1. amorphous In-Ga mixed oxide with a molar In-to-Ga ratio of 1:2, In atom (with a share of the trapped electrons; neighbours O at 2.12, 2.15, 2.22 and 2.25 Å; nearest metal Ga at 2.64 Å; 3.7 Å from the defect) at interstitial H (charge -1; as a hydroxyl; nearest metals Ga at 2.4 Å, Ga at 2.5 Å, Ga at 2.8 Å, In at 2.9 Å and In at 3.2 Å): r²SCAN (remark: not checked against measurements; a learned potential made the glass; metals trap two of the electrons, and in HSE06 such forms are almost never as stable as charge +1; includes a lasting rearrangement of the glass; without the cell's charged background, about 0.2 eV higher per unit of positive charge; with the core hole its sign may differ) ΔE_B(In 1s, initial state) with respect to the pristine-film In average -0.05 eV, initial-state In 1s core-level binding energy shift relative to the same atom in the defect-free structure 0.13 eV